Computed values

formula & space group & method & result & observed \\
\hline
InTe (indium monotelluride) & C2/m, No. 12 & PBE+D3(BJ) & theoretical density 6.609 g/cm3; average nearest-neighbor distance 2.878 Å; lattice parameter a 12.38 Å; lattice constant b 4.454 Å; unit cell dimension c 4.705 Å; conventional unit cell angle β 110.1 deg & InTe (I4/mcm): density = 6.29 g/cm³ (298 K) \\
Zn$_{5}$HgTe$_{6}$ & P3m1, No. 156 & DFT-PBE & theoretical density 5.826 g/cm3; average nearest-neighbor distance 2.695 Å; lattice parameter a 4.412 Å; unit cell dimension c 21.86 Å; average of the 4 shortest interatomic distances from the Zn site 2.692 Å & - \\